DFT results

Calculations on TaRu3 (Pm-3m, no. 221) with r²SCAN yield a density of 13.85 g/cm3, a formation energy with respect to competing phases of 65 meV atom⁻¹, a cohesive energy per atom of 6.91 eV per atom and a N(E_F) of 1.02 per eV per atom.

With r²SCAN, we obtain for V8Si9As7 (P4mm, no. 99) a density of 5.79 g/cm3, a formation energy with respect to competing phases of 30 meV atom⁻¹, a cohesive energy per atom of 4.58 eV per atom and a N(E_F) of 0.28 per eV per atom.

Calculations on ZnIn15O24 (R-3, no. 148) with r²SCAN yield a density of 6.96 g/cm3, a formation energy with respect to competing phases of 37 meV atom⁻¹ and a cohesive energy per atom of 4.42 eV per atom.

Calculations on NaY2Te4 (R-3m, no. 166) with r2SCAN+rVV10 yield a density of 5.15 g/cm3, a cohesive energy per atom of 4.22 eV per atom and a N(E_F) of 0.469 per eV per atom.